First-principles data

the water-solvated [Zr(C$_7$H$_5$O$_3$)(OH)$_3$(H$_2$O)$_2$] complex (distorted octahedral, singlet, ligand bound by 1 carboxyl O, protonated at phenolic O; ligand, in any protonation state: salicylate) was studied in B3LYP-D4/C-PCM with no outer waters, where its highest harmonic wavenumber equals 3845 cm-1.
the water-solvated [LaF$_2$(OH)(H$_2$O)$_5$] complex (distorted square antiprismatic, singlet) was studied in B3LYP-D4/C-PCM with no outer waters, where its highest harmonic wavenumber equals 3840 cm-1.
Within B3LYP-D4/C-PCM with no outer waters, the water-solvated [La(HO$_2$)$_2$(OH)(H$_2$O)$_3$] complex (roughly dodecahedral, singlet, ligand bound by 2 O and 2 OH, protonated at coordinated O ×2; ligand, in any protonation state: peroxide) is found to have a highest harmonic wavenumber of 3836 cm-1.
aqueous-phase [Zr(C$_{10}$H$_{14}$N$_2$O$_8$)(H$_2$O)$_2$]2+ (dodecahedral, singlet, ligand bound by 2 amine N and 4 carboxyl O, protonated at carboxyl O ×2; ligand, in any protonation state: ethylenediaminetetraacetate) was studied in B3LYP-D4/C-PCM with no outer waters, where its highest harmonic wavenumber equals 3814 cm-1.
aqueous-phase [Ba(H$_2$O)$_9$]2+ (tricapped trigonal prismatic, singlet) was studied in B3LYP-D4/C-PCM with no outer waters, where its highest harmonic wavenumber equals 3852 cm-1.
Within B3LYP-D4/C-PCM with no outer waters, [Ga(C$_2$O$_4$)$_3$]3- (solvent: water) (octahedral, singlet, ligand bound by 6 carboxyl O; ligand, in any protonation state: oxalate) is found to have a highest harmonic wavenumber of 1716 cm-1.
[WO$_2$(C$_2$H$_3$O$_2$)$_2$(OH)(H$_2$O)]- (solvent: water) (distorted octahedral, singlet, ligand bound by 2 carboxyl O; ligand, in any protonation state: acetate) was studied in B3LYP-D4/C-PCM with no outer waters, where its highest harmonic wavenumber equals 3820 cm-1.
the water-solvated [Ba(C$_2$H$_6$O$_7$P$_2$)(H$_2$O)$_7$] complex (tricapped trigonal prismatic, singlet, ligand bound by 2 phosphoryl O, protonated at alcohol O and phosphoryl O ×2; ligand, in any protonation state: 1-hydroxyethane-1,1-diphosphonate) was studied in B3LYP-D4/C-PCM with no outer waters, where its highest harmonic wavenumber equals 3849 cm-1.